Simulation summary

crystal & symmetry & system & method & result \\
\hline
Y₂ScAlO₆ & P6̄m2, hexagonal & at a pressure of 3 GPa & DFT-PBEsol & volumetric strain -1.674 % \\
NbWTe4 & Pmn21 & +2.4% biaxial strain in the (100) plane, other dimensions held & PBE+D3(BJ) & mean nearest-neighbour distance 2.772 Å; min. Nb–1NN distance 2.763 Å; longest Nb bond length in the first coordination shell 2.956 Å \\
PtPdCo₂ & C2/m, monoclinic & - & DFT-PBEsol & calculated density 13.49 g/cm³; mean nearest-neighbour distance 2.603 Å; unit cell dimension a 8.602 Å; b lattice parameter 2.656 Å; lattice parameter c 4.591 Å; cell angle beta (conventional cell) 100.3 degrees \\
GeSi₂N₄ & Pm, monoclinic & -3% strain applied along the [001] axis & DFT-PBE & CBM effective mass 0.41 m0 \\